Computed values

At the DFT (r2SCAN) level, U3MnSb5 [P63/mcm, hexagonal] shows a sizes of spin moments (with spin-orbit coupling, U) of 2.36 μB, a sizes of spin moments (with spin-orbit coupling, Mn) of 4.10 μB and a net spin moment (with spin-orbit coupling) of 11.54 μB per formula unit.